DFT results

PBE run on Hf3Se2S3Te, sheet (remark: doubtful: the cell and its end members may not have kept one structure) finished: energy of mixing from Hf3Se5Te and Hf3S5Te as such sheets = -0.286 meV/atom